DFT results

zinc-blende SiGe, interstitial H atom (H_i), an ordered alloy, charge -1, C3v symmetry, atom: the defect's H, with 1 Si as neighbours
functional: DFT-r2SCAN
largest eigenvalue of the on-site force-constant matrix (all other atoms held fixed): 7.47 eV/Å²
intermediate principal value of the onsite force-constant tensor Φ_ii (all other atoms clamped): 2.40 eV/Å²
lowest eigenvalue of the single-atom Hessian (all other atoms frozen): 2.36 eV/Å²
harmonic zero-point energy difference (H minus D): 54 meV

β-trisilicon tetranitride, O–Mg defect pair (O_N–Mg_Si), charge -1, Cs symmetry, atom: the defect's O, with 2 Si and 1 Mg as neighbours
functional: DFT-r2SCAN
largest eigenvalue of the on-site force-constant matrix (all other atoms held fixed): 36.2 eV/Å²
intermediate principal value of the onsite force-constant tensor Φ_ii (all other atoms clamped): 22.2 eV/Å²
lowest eigenvalue of the single-atom Hessian (all other atoms frozen): 8.07 eV/Å²

gallium(III) nitride, P–As defect pair (P_N–As_N), charge +2, C1 symmetry, atom: the defect's P, with 4 Ga and 1 As as neighbours
functional: DFT-r2SCAN
largest eigenvalue of the on-site force-constant matrix (all other atoms held fixed): 20.7 eV/Å²
intermediate principal value of the onsite force-constant tensor Φ_ii (all other atoms clamped): 19.4 eV/Å²
lowest eigenvalue of the single-atom Hessian (all other atoms frozen): 8.09 eV/Å²

elemental silicon, F–C defect pair (F_i–C_Si), charge -1, Cs but nearly C2v symmetry, atom: the defect's C, with 4 Si and 1 F as neighbours
functional: DFT-r2SCAN
largest eigenvalue of the on-site force-constant matrix (all other atoms held fixed): 17.1 eV/Å²
intermediate principal value of the onsite force-constant tensor Φ_ii (all other atoms clamped): 15.5 eV/Å²
lowest eigenvalue of the single-atom Hessian (all other atoms frozen): 10.8 eV/Å²